First-principles data

- SiH2I2* → SiHI2* + H* on Si-terminated C54-TiSi2(111) with preadsorbed C6H6 at 1.7 nm⁻², cell cross-section 1.82 nm^2: rev-vdW-DF2 (remark: an earlier saddle may be higher) TS Si···H distance (bond cleavage) 2.46 angstrom, imaginary frequency of the transition state (magnitude, rigid slab) 198 cm^-1, q_ads(TS), net Bader charge -1.05 e, ΔE_ZPE‡ for the forward reaction -0.04 eV
- Si3H8(ads) → SiH3SiH2SiH2(ads) + H(ads) on WSi2(112) (tetragonal, Si termination, F precoverage 14.5 nm⁻²), cell cross-section 1.24 nm^2: rev-vdW-DF2 (remark: the layer has a lower arrangement that the search missed; the surface itself rearranges; counts from the reactant's rearranged layer; the top may be too high, as its layer is in a higher form than the reactant's; may include a further rebuilding of the surface) TS Si···H distance (bond cleavage) 1.82 angstrom, imaginary frequency of the transition state (magnitude, rigid slab) 809 cm^-1, q_ads(TS), net Bader charge -0.03 e, ΔE_ZPE‡ for the forward reaction -0.07 eV